Computed values

chalcopyrite BeSnAs2, (110) facet, As-terminated, with BeSn beneath by DFT (r2SCAN) → outer atoms move out from slab middle (As) 0.08 Å